Simulation summary

| crystal | system | functional | remark | decimal log of the ratio of uptake rates on Ru(0001) and on OH-terminated Si3N4 at 150 °C | decimal log of the ratio of uptake rates on Ru(0001) and on OH-terminated Si3N4 at 250 °C |
|---|---|---|---|---|---|
| bare Ru(0001) versus β-Si3N4(0001) with 6.0 OH and 6.0 NH per nm² | initial uptake of tricarbonyl(trimethylenemethane)ruthenium after the inhibitor 3-hexyne (100 Pa; a full layer wherever it stays), precursor at 10 Pa | transition-state theory on r²SCAN+rVV10 (no better than guessing on published processes) | this method missed its lab check on sticking probabilities; first steps on ideal surfaces, not a film's selectivity; the slab has a lower form; this approach missed its lab check on selectivity; uptake on Ru(0001) is rough; uptake on hydroxylated Si3N4 may be too low | -7.3 | -5.1 |